Compound; Space group; Functional; Result
trigonal Ag2AuIn4Sn2; No. 164; DFT (r2SCAN); "volumetric mass density 8.40 g/cm^3; energy above the lowest-energy combination of other phases 46 meV atom⁻¹; cohesive energy per atom 2.89 eV per atom; density of states at the Fermi level 0.35 per eV per atom"
KGaMo2O8; P-3m1; DFT (r2SCAN); "volumetric mass density 3.66 g/cm^3; cohesive energy per atom 5.31 eV per atom"
Re5Co3H; P3m1; DFT (r2SCAN); volume 11.9 Å^3/atom
Sm4Bi3; I-43d; DFT (r2SCAN); volume 31.3 Å^3/atom